Calculations on C6H7O3F (space group P1) with r2SCAN+rVV10 yield a ΔHf of -0.4 eV atom⁻¹. With r2SCAN+rVV10, we obtain for GePSe (space group Pnna) an E above hull of 0.0 meV atom⁻¹, a cohesive energy of 3.61 eV atom⁻¹ and a ρ_calc of 4.14 g/cm³. Calculations on Ba3Pd2As3 (space group Cmcm) with r2SCAN+rVV10 yield an arsenic 4p occupation number per atom of 4.3 and an As 4p-band center vs. EF (occupied states) of -2.29 eV. With r2SCAN+U+rVV10, we obtain for Mn2ZrF8·6H2O (space group C2/c) a magnetic moment per atom of 0.0 μ_B/atom. With DFT-r2SCAN, we obtain for Zn4As2P (space group Fd-3m) a zinc 3d occupation number per atom of 10, a Zn 3d-band center vs. EF (occupied states) of -7.28 eV, an arsenic 4s occupation number per atom of 1.8, an As 4s-band center vs. EF (occupied states) of -10.95 eV, an arsenic 4p occupation number per atom of 4.5 and an As 4p-band center vs. EF (occupied states) of -2.91 eV. With r2SCAN+rVV10, we obtain for C16H13ClOS (space group Cc) an abs(CQ) for S of 37.0 MHz, a highest zero-field quadrupole resonance frequency of the S nuclei of 20.4 MHz, an EFG tensor eigenvalue Vzz for Cl of 34.1 ×10²¹ V/m², a quadrupole asymmetry parameter for chlorine of 0.14, an abs(CQ) for Cl of 67.4 MHz and a highest zero-field quadrupole resonance frequency of the Cl nuclei of 33.8 MHz. Calculations on LaAg3Ti4O12 (space group Im-3) with DFT-r2SCAN yield an unscreened free-carrier plasma energy ħω_p of 1.51 eV, a lowest volume plasmon energy Ep of 0.55 eV, a transparency bandwidth above the plasmon resonance of 0.66 eV, a solar absorptance at zero transmittance of 76 %, a visible transmittance T_vis at a film thickness of 10 nm of 56 % and an interband ε2 averaged over 800–2500 nm of 0.63. Calculations on Ca5Si3F (space group I4/mcm) with DFT-r2SCAN yield an unscreened plasma frequency of 1.30 eV, a square root of the mean-square Fermi velocity of 2.18 ×10⁵ m/s, a λ × ρ0 of 70.6 ×10⁻¹⁶ Ω m², a smallest intraband plasma frequency of 1.10 eV, a largest intraband plasma frequency of 1.63 eV and a ρ0λ along the best axis of 44.1 ×10⁻¹⁶ Ω m². With r2SCAN+rVV10, we obtain for Rb2MgPu2Se6 (space group C2/m) a hole effective mass at 3° from the a axis of 1.4 m_0, a hole effective mass along b of 4.2 m_0 and a hole effective mass at 3 degrees from the direction perpendicular to the ab plane of 18 m_0. Calculations on Ca3NbO6 (space group R-3) with DFT-r2SCAN yield a saturation magnetic polarisation Js of 0.081 T and a spin polarization of the density of states at the Fermi level of -100 %. With DFT-r2SCAN, we obtain for CuNi3Pd2Te8 (space group R3m) an atomic volume of 23 Å^3/atom. With DFT-r2SCAN, we obtain for Ca2RhSn8 (space group P4/mmm) a width of the energy range where the principal components of Re ε differ in sign of 0.00 eV and an interband ε2 averaged over 800–2500 nm of 82. Calculations on Tl2Cr2GeS6 (space group C2/m) with DFT-r2SCAN yield an EFG tensor eigenvalue Vzz for Tl of -11.7 ×10²¹ V/m², a quadrupole asymmetry parameter for thallium of 0.05, an EFG tensor eigenvalue Vzz for Cr of 0.52 ×10²¹ V/m², a quadrupole asymmetry parameter for chromium of 0.85, an abs(CQ) for Cr of 1.90 MHz and a highest zero-field quadrupole resonance frequency of the Cr nuclei of 1.06 MHz. Calculations on YCoAl3 (space group Pnma) with DFT-r2SCAN yield an elastic stiffness constant C44 of 84.8 GPa, an elastic stiffness constant C55 of 42.9 GPa and an elastic stiffness constant C66 of 76.9 GPa. Calculations on Mg8Rh4B (space group Fd-3m) with DFT-r2SCAN yield an EFG tensor eigenvalue Vzz for Rh of -2.45 ×10²¹ V/m², a quadrupole asymmetry parameter for rhodium of 0.00 and an EFG tensor eigenvalue Vzz for B of 0.00 ×10²¹ V/m². With DFT-r2SCAN, we obtain for Sc2Mg2IrIn6 (space group P4/mmm) an unscreened plasma frequency of 4.07 eV, a square root of the mean-square Fermi velocity of 6.47 ×10⁵ m/s, a λ × ρ0 of 19.7 ×10⁻¹⁶ Ω m², a smallest intraband plasma frequency of 2.80 eV, a largest intraband plasma frequency of 4.58 eV and a ρ0λ along the best axis of 15.5 ×10⁻¹⁶ Ω m².